{"compound": "lithium aluminum tin oxide LiAlSn2O6", "space_group": "R3", "system": "(0001)-plane biaxial strain: -1.2%", "method": "HSE06@PBE", "calculated direct band gap [eV]": 4.521}